When a freestanding ZrO₂ membrane with (011) faces and 8 cation layers, derived from the polar oIII polymorph (Pca2_1) (polar axis c, 1×2 cell, with 1 × (O²⁻ added on the positive face and O²⁻ taken off on the negative face) per 76 Å² cell) is calculated with r2SCAN+rVV10 (remark: not checked against measurements), the effective coordination number in cation layer 1 (counted from the polarization's positive face) is 5.1, the effective coordination number in cation layer 2 (counted from the polarization's positive face) is 6.7, the effective coordination number in cation layer 3 (counted from the polarization's positive face) is 6.9, the effective coordination number in cation layer 4 (counted from the polarization's positive face) is 6.8, the effective coordination number in cation layer 5 (counted from the polarization's positive face) is 6.7 and the effective coordination number in cation layer 6 (counted from the polarization's positive face) is 6.5.